{"formula": "bare Ta(110) surface", "case": "surface Ta atom (bonded to H and 10 Ta, and to N of the adsorbate; 0.1 Å above the adsorbate-free surface's top heavy atom) beside reacted SiMe2(NMe2)2 (split into C4H12NSi (on Ta), C2H5N (on Ta) and H (on Ta)), coverage 0.81 per nm²", "xc": "RPBE ΔSCF on r²SCAN+rVV10 geometries", "remark": "its lab check passed, but had no case like this; other products may be lower", "BE(Ta 4f7/2) relative to the Fermi edge with single-line experimental calibration [eV]": 22.18, "Ta 4f7/2 binding energy shift relative to the substrate peak [eV]": 0.62}
{"formula": "clean c-TaN(100) with a distorted structure", "case": "surface Ta atom (bonded to 5 N, and to Br of the adsorbate; 0.5 Å below the adsorbate-free surface's top heavy atom; one of 2 alike) beside reacted Br2 (split into 2 × Br (on Ta)), coverage 0.65 per nm²", "xc": "RPBE ΔSCF on r²SCAN+rVV10 geometries", "remark": "its lab check passed, but had no case like this; the thin slab distorts; the surface is metastable, as it has a lower form; the slab is probably too thin, so it may be 0.4 eV off; its calibration, in a metal, may not carry over; other products may be lower", "BE(Ta 4f7/2) relative to the Fermi edge with single-line experimental calibration [eV]": 23.83}